Simulation summary

r²SCAN predicts that Na2Li2SnO4 (C2/m) has a lowest zone-center optical phonon frequency (negative if imaginary) of 156.8 cm^-1, an average high-frequency dielectric constant of 2.953 and an isotropically averaged refractive index n(λ → ∞) of 1.718.